First-principles data

| crystal | method | remark | result |
|---|---|---|---|
| tetragonal Sn (110)/trigonal Te (10-10) interface | r²SCAN+rVV10 | this method failed a lab check: work of separation | ideal work of separation (W_sep) 0.68 J/m2 |
| RhO2/SiGe (001) stack | r²SCAN with HSE06 band edges | this method failed its lab check | Schottky barrier height for electrons 0.75 eV; Schottky barrier height for holes 0.28 eV |
| cubic LaPb3 (110)/cubic GaP (110) interface | r²SCAN+rVV10 | - | shortest interatomic distance across the interface 2.90 Å; interfacial dipole shift -1.60 eV |
| RhAs/AlGaN2 (0001) stack | r²SCAN with HSE06 band edges | this method failed its lab check | Schottky barrier height for electrons 2.05 eV; Schottky barrier height for holes 2.13 eV |
| P63/mmc Ti(10-11) on C2/c Ta2O5(110) | r²SCAN+rVV10 | this method failed a lab check: work of separation | ideal work of separation (W_sep) 3.33 J/m2 |
| orthorhombic Ca3Ti2O7 (110)/orthorhombic AlGaN2 (100) [wurtzite (11-20)] interface | r²SCAN+rVV10 | - | ideal work of separation (W_sep) 2.57 J/m2; shortest interatomic distance across the interface 1.75 Å; interfacial dipole shift -0.99 eV |
| R-3c LaAlO3(0001) on P63/mmc BaNiO3(10-10) | r²SCAN+rVV10 with HSE06 band edges | - | barrier height for holes going from LaAlO3 to BaNiO3 -0.37 eV; barrier height for electrons going from BaNiO3 to LaAlO3 1.68 eV |
| VSi2/InGaAs2 (001) stack | r²SCAN | - | specific interfacial energy 1.49 J/m2 |
| monolayer MoSi2N4 stacked on monolayer PtTeS | r²SCAN+rVV10 with HSE06 band edges | this method failed a lab check: barrier for holes | barrier height for holes going from PtTeS to MoSi2N4 -0.486 eV |
| film of Pt3W on a-Al2O3 | r²SCAN | a learned potential made the glass | work function of the separated electrode 5.069 eV; work of separation with slabs frozen at the interface geometry 1.293 J/m2 |
| hexagonal ZnO (10-10)/cubic NaF (100) stack | r²SCAN+rVV10 with HSE06 band edges | - | barrier height for holes going from ZnO to NaF 3.01 eV; barrier height for electrons going from NaF to ZnO -3.31 eV |
| cubic Ag (110)/orthorhombic Co2Si (001) interface | r²SCAN+rVV10 | - | ideal work of separation (W_sep) 2.33 J/m2; shortest interatomic distance across the interface 2.45 Å; work function of Ag minus that of Co2Si -0.55 eV |